DFT results

Within an index that was given by hand, Rb2Zn3Te4 (Ibam, orthorhombic) (gap: HSE06, wavelength: 248, period: 100, width: 30, height: 150) (remark: with an index that was given by hand) is found to have a 248 nm transmittance as a wire-grid polarizer of 41 %, a film RI at 248 nm of 2.79 and an optical constant k of the film at 248 nm of 1.60.